Compound & Theory & Remark & Thermochemical onset at 0 K [eV] \\
\hline
gas-phase ion-pair formation e⁻ + IrCp(NMe3) → Ir(NMe3)⁺ (rearranged) + Cp⁻ + e⁻ & B2GP-PLYP-D3(BJ)//ωB97X-D3(BJ) & not checked against measurements & 7.67 \\
CO + O⁺ + 2e⁻ channel in the electron ionization of gas-phase CO₂ & B2GP-PLYP-D3(BJ)//ωB97X-D3(BJ) & not checked against measurements & 19.13 \\
IrCl(OH) + Cl⁺ + 2e⁻ channel in the electron ionization of gas-phase IrCl₂(OH) & ωB97M-V//ωB97X-D3(BJ) & not checked against measurements; a ground state's spin is unsure & 15.60 \\
gas-phase ion-pair formation e⁻ + Mo(NtBu)(OH)2 → Mo(OH)2⁻ + NtBu⁺ (rearranged) + e⁻ & PBE0-D3(BJ)//ωB97X-D3(BJ) & not checked against measurements; a ground state's spin is unsure & 9.86 \\